Computed values

Within HSE, polar orthorhombic (Pca21) Hf0.75Zr0.25O2 with Ge on 6.25% of the cation sites (stress-free, one quasi-random Hf23Zr7Ge2O64 cell) (remark: not checked against measurements) is found to have a mean optical permittivity of 4.43.